DFT results

[GGA-PBEsol] tetragonal Co2Cu [I4/mmm, tetragonal] (remark: doubtful: it includes the strain energy of another functional's geometry): ΔH_f = 0.13 eV atom⁻¹
[MACE-MPA-0 (machine-learned potential)] Ta4HfNbC2N4 [P3m1]: ΔH_f = -0.81 eV atom⁻¹
[PBE0] tetragonal CaBaTi2O6 [P4/mmm, tetragonal]: computed E_g = 3.94 eV
[GGA-PBE] tetragonal CsCeO2 [P4/mmm, tetragonal]: mean atomic volume = 23.8 Å³ per atom